formula, symmetry, theory, result, experiment
Ag3SbTe3, R3c, DFT (PBEsol), elastic constant C33 56.71 GPa; elastic constant C44 14.20 GPa; VRH Poisson's ratio 0.354; vL (polycrystal) 2.853 km s⁻¹; transverse wave speed cT in a polycrystalline solid 1.355 km s⁻¹; θD^el 150.9 K, -
S3 Se2 Te1 Ti3, P3m1, r2SCAN+rVV10, elastic constant C33 40.24 GPa; elastic constant C44 12.13 GPa; VRH Poisson's ratio 0.229, -
LaYCu2Si2, P-3m1, DFT (PBEsol), "elastic constant C33 111.9 GPa; elastic constant C44 64.48 GPa; isotropically averaged Drude plasma energy 2.883 eV; basal-plane Drude plasma energy ħω_p 3.186 eV; c-axis Drude plasma frequency 2.155 eV; product of resistivity and electron mean free path, averaged over directions 27.52 10⁻¹⁶ Ω m²", -
CoIrGe2Si2, R-3m, DFT (PBEsol), "elastic constant C33 221.6 GPa; elastic constant C44 51.41 GPa; isotropically averaged Drude plasma energy 5.017 eV; basal-plane Drude plasma energy ħω_p 5.499 eV; c-axis Drude plasma frequency 3.876 eV; product of resistivity and electron mean free path, averaged over directions 12.56 10⁻¹⁶ Ω m²", -
La2CuGeAl6, P4mm, DFT (PBEsol), elastic constant C33 117.3 GPa; elastic constant C44 34.82 GPa; VRH Poisson's ratio 0.304; vL (polycrystal) 5.177 km s⁻¹; transverse wave speed cT in a polycrystalline solid 2.745 km s⁻¹; θD^el 338.0 K, -
Cs1 K1 S1, R-3m, DFT-LDA, elastic constant C33 28.79 GPa; elastic constant C44 10.24 GPa; VRH Poisson's ratio 0.340; vL (polycrystal) 3.155 km s⁻¹; transverse wave speed cT in a polycrystalline solid 1.553 km s⁻¹; θD^el 157.2 K, -
NbWS3Se, P3m1, HSE06+D3(BJ), elastic constant C33 96.24 GPa; elastic constant C44 20.26 GPa; VRH Poisson's ratio 0.231, -
Zn6S5Te, P3m1, DFT (PBEsol), elastic constant C33 139.4 GPa; elastic constant C44 25.30 GPa; VRH Poisson's ratio 0.308; vL (polycrystal) 4.973 km s⁻¹; transverse wave speed cT in a polycrystalline solid 2.619 km s⁻¹; θD^el 318.2 K, -
CdPbBi2, I-42d, DFT-LDA, elastic constant C33 49.30 GPa; elastic constant C44 15.41 GPa; Γ-point frequency of the computational cell's topmost phonon branch 140.0 cm⁻¹; VRH Poisson's ratio 0.364; vL (polycrystal) 2.555 km s⁻¹; transverse wave speed cT in a polycrystalline solid 1.182 km s⁻¹, -
Ge1 Hf1 Ru4 Zn2, P4/mmm, DFT (PBEsol), elastic constant C33 311.1 GPa; elastic constant C44 122.9 GPa; VRH Poisson's ratio 0.307; vL (polycrystal) 5.477 km s⁻¹; transverse wave speed cT in a polycrystalline solid 2.888 km s⁻¹; θD^el 398.5 K, -
Hg5 S1 Te4, R3m, DFT (PBEsol), elastic constant C33 72.99 GPa; elastic constant C44 11.98 GPa; VRH Poisson's ratio 0.360; vL (polycrystal) 2.807 km s⁻¹; transverse wave speed cT in a polycrystalline solid 1.314 km s⁻¹; θD^el 137.8 K, -
Al1 F6 K2, P-3m1, DFT (PBEsol), elastic constant C33 38.56 GPa; elastic constant C44 11.26 GPa; VRH Poisson's ratio 0.320; vL (polycrystal) 3.944 km s⁻¹; transverse wave speed cT in a polycrystalline solid 2.029 km s⁻¹; θD^el 281.3 K, -
Ge1 Mg2 O4, P-3m1, DFT (PBEsol), elastic constant C33 321.7 GPa; elastic constant C44 62.86 GPa; Γ-point frequency of the computational cell's topmost phonon branch 776.5 cm⁻¹; VRH Poisson's ratio 0.266; vL (polycrystal) 7.035 km s⁻¹; transverse wave speed cT in a polycrystalline solid 3.973 km s⁻¹, "Ge1 Mg2 O4 (olivine structure, Pnma): longitudinal speed of sound = 7.31 km/s (polycrystal, bulk density 4.038 g/cm3), transverse speed of sound = 4.16 km/s (polycrystal, bulk density 4.038 g/cm3)"
C4 Nb2 V1 W1, P3m1, DFT (PBEsol), elastic constant C33 765.7 GPa; elastic constant C44 84.78 GPa; VRH Poisson's ratio 0.305; vL (polycrystal) 7.355 km s⁻¹; transverse wave speed cT in a polycrystalline solid 3.896 km s⁻¹; θD^el 591.9 K, -
SrRhGa, P4/nmm, HSE06 hybrid DFT, elastic constant C33 31.25 GPa; elastic constant C44 23.98 GPa; VRH Poisson's ratio 0.193; vL (polycrystal) 3.582 km s⁻¹; transverse wave speed cT in a polycrystalline solid 2.210 km s⁻¹; θD^el 250.5 K, -
chalcopyrite MgGeP₂, -, r2SCAN meta-GGA, elastic constant C33 88.05 GPa; elastic constant C44 51.33 GPa; VRH Poisson's ratio 0.288; vL (polycrystal) 6.325 km s⁻¹; transverse wave speed cT in a polycrystalline solid 3.451 km s⁻¹; θD^el 409.0 K, -